Calculations on monoclinic C2H3AuClN [P21/m, No. 11] with rev-vdW-DF2 yield a calculated band gap of 3.33 eV.
With PET-OMAD-S (machine-learned potential), we obtain for Nb3WSe6 [R3] (remark: doubtful: it relaxed to a cell whose proportions differ from the given one's by over 8%) an elastic constant C44 of 106.2 GPa, a Poisson's ratio (Hill average) of 0.268, a longitudinal speed of sound in a polycrystal of 4.998 km/s, a transverse speed of sound in a polycrystal of 2.813 km/s and an elastic Debye temperature of 345.4 K.
Calculations on Ni3GeSe2 [P63/mmc] with LDA yield a density of states within about 0.4 eV of the Fermi level of 0.731 states/eV per atom.
Calculations on triclinic C5H9Br4Hg2NO2 [P1, No. 1] with GAM yield a calculated smallest direct gap of 2.903 eV.